Calculated properties

DFT-PBEsol run on WSi2, step along [1-10] on the (110) surface, C11b structure, unreconstructed, one layer high, from the vicinal (3 3 -2) surface with terraces 11.7 Å wide, lowest-energy edge termination in PBEsol at midway chemical potentials, whose least coordinated atom is Si with 5 neighbours, with 1 more Si atom per period than the crystal and its terraces would have (remark: rough, as it depends on the slab's thickness; such dipoles came out smaller than the few measured ones) finished: step dipole moment per period (positive if it lowers the work function) = -0.029 D
RPBE on rescaled PBEsol geometries run on titanium nitride (Fm-3m, #225), close-packed A-type ledge, whose riser is a square microfacet, on the (111) face (nitrogen termination), (113) vicinal model, 4.3 Å terrace width, non-reconstructed one-layer step, energetically preferred edge termination in PBEsol halfway between the chemical potential limits, 3-coordinate N as its lowest-coordinated atom, nitrogen deficiency of 0.33 atoms per edge repeat referenced to crystal and terraces (remark: such dipoles came out smaller than the few measured ones) finished: step dipole moment per period (positive if it lowers the work function) = 0.998 D